First-principles data

[optB88-vdW//rev-vdW-DF2] the reaction Mo(CH2CHCH2)Cp(CO)2* + O* → Mo(cyclo[CCHCHCHCH])(CH2CHCH2)(CO)2* + OH* on Mo(110) precovered with 9.1 O per nm², 1.75 nm² cell (remark: the same calculation in rev-vdW-DF2 missed its lab check on clean surfaces' barriers): activation barrier from the separately adsorbed reactants = 1.91 eV
[r2SCAN+rVV10//rev-vdW-DF2] step in which adsorbed CHCHCCHCCH and adsorbed O react to give adsorbed CHCCHCCHC and adsorbed OH on Rh(100) (remark: the same calculation in rev-vdW-DF2 missed its lab check): activation barrier from the separately adsorbed reactants = 1.27 eV
[RPBE//rev-vdW-DF2] reaction Ni(tmeda)Cl2* + H* → Ni(tmeda)Cl* + HCl* on Al/Ni-terminated NiAl(110) precovered with 11.0 H per nm², 1.64 nm² cell, tmeda: tetramethylethylenediamine: activation barrier from the separately adsorbed reactants = 1.04 eV
[optB88-vdW//rev-vdW-DF2] the reaction acac* + CH3CH2OH* → Hacac* + CH3CH2O* on Cu(111), Hacac: acetylacetone (enol), acac: acetylacetonate (remark: the same calculation in rev-vdW-DF2 missed its lab check; a lower minimum lies just before the saddle): activation barrier from the separately adsorbed reactants = 0.05 eV